Calculated properties

orthorhombic Ca47 Ni1 O16 Sn16 (space group No. 42) by r²SCAN (remark: the magnetic order is undecided) => largest local moment 0.73 μB, Js 0.01 T, magnitude of the spin polarisation of the Fermi-level density of states 7 %, min(E_non-FM) − EFM 1 meV per magnetic atom
trigonal Cu2 Ge2 Li5 (space group No. 164), (11-20) surface plane by r²SCAN (remark: on (11−20), O next to Li, H to Ge and Li) => dissociation barrier of adsorbed H2O (r2SCAN) 0.21 eV, ETS for H2O dissociation in r2SCAN -0.82 eV
monoclinic In1 Sb1 Se1 (space group No. 12) by r2SCAN+rVV10 => volumetric mass density 6.19 g/cm3, decomposition energy (negative if stable) 86 meV per atom, cohesive energy 3.07 eV/atom, electronic density of states at the Fermi level N(EF) 0.24 per eV per atom
hexagonal Ga1 N2 Ti3 (space group No. 194), (10-10) surface plane, slab: large by the study of adsorption in BEEF-vdW (on RPBE's structures) => BEEF-vdW ensemble uncertainty in the H adsorption energy 0.07 eV
orthorhombic Ba16 Mo8 Ni1 O48 Sc7 (space group No. 69) by r2SCAN+U => largest local moment 1.73 μB, Js 0.00 T, min(E_non-FM) − EFM -6 meV per magnetic atom
tetragonal Fe8 Mn1 (space group No. 139) by r²SCAN => bulk modulus K 147 GPa
MgB (space group Cmcm) by r²SCAN => net magnetization 0.0 μ_B/atom
triclinic Mg1 N1 Zr6 (space group No. 2), (010) surface plane by r²SCAN (remark: on (010), with the saddle 0.90 eV below the gas) => r²SCAN barrier height Eb for dissociative chemisorption of gaseous H2O 0.00 eV
trigonal Ir3 Mg2 Ti1 (space group No. 164), (0001) surface plane by r²SCAN => WF 4.0 eV
orthorhombic Bi1 Sn1 Ti6 (space group No. 38) by r²SCAN (remark: the magnetic order is undecided) => net magnetization 0.0 μ_B/atom
orthorhombic Nb2 O4 Sr1 (space group No. 57) by r2SCAN+rVV10 => volumetric mass density 6.02 g/cm3, decomposition energy (negative if stable) -23 meV per atom, cohesive energy 6.78 eV/atom
YCu2 (space group Imma) by r²SCAN => vF (rms) 4.56 10⁵ m/s, intraband plasma frequency for a-axis polarisation 5.19 eV, intraband plasma frequency for b-axis polarisation 3.51 eV, c-axis plasma frequency 3.79 eV